Computed values

- a-InGaZnO$_4$ (low density, 4.75 g/cc), O atom (bonded to 2 In and 1 Zn at 1.94 to 2.11 Å), defect-free quenched configuration #3: r2SCAN with semicore states (remark: such values missed their lab check; a learned potential made the glass; the sign means little, as η is near 1) ¹⁷O QCC (C_Q) -5.10 MHz